optB88-vdW//rev-vdW-DF2 run on ZrF4 adsorbed on Si-terminated ZrSi2(021) (axes c < a < b) (remark: the same calculation in rev-vdW-DF2 missed its lab check) finished: adsorption energy (negative if bound) = -1.26 eV, formation energy (against Zr(s), HF(g) and H2(g)) = -7.97 eV
r2SCAN run on amorphous Ga-Zn-O with Ga:Zn = 5:1, Zn atom (bonded to 5 O; 3.99 Å from the defect) at an O vacancy (charge +2; the missing O was bonded to 4 Ga; nearest metals Ga at 1.9 Å, Ga at 2.1 Å, Ga at 2.2 Å, Ga at 2.4 Å and Ga at 3.6 Å) (remark: such values missed their lab check; a learned potential made the glass) finished: quadrupole coupling C_Q of ⁶⁷Zn = 33.3 MHz, field-gradient asymmetry η = 0.43
PBEsol (partly with r2SCAN force constants) + T-matrix and Boltzmann transport run on GaP, As incorporated on the Ga sublattice (As_Ga), charge +2, no free-carrier scattering, 1e20 defects/cm³ (remark: the same calculation in r2SCAN missed its lab check on dopants that give free carriers; the defect's scattering is probably a little low) finished: lattice thermal conductivity at 200 K = 115 W/(m K), lattice thermal conductivity at 400 K = 53.2 W/(m K), lattice thermal conductivity at 600 K = 33.1 W/(m K)
rev-vdW-DF2//r2SCAN+rVV10 run on m-ZrO2(-111) surface hydroxylated with 4.5 bridge-bonded OH per nm², reaction O-H* + O-Hf(NEtMe)3* → (O)2Hf(NEtMe)2* + HNEtMe (later ligand exchange; following O-H* + Hf(NEtMe)4 → O-Hf(NEtMe)3* + HNEtMe; the grafted Hf is bonded to two O of the surface), 1.33 nm² cell (remark: r2SCAN+rVV10 missed its lab check on barriers) finished: activation barrier = 1.03 eV, reverse barrier (from the adsorbed products) = 0.32 eV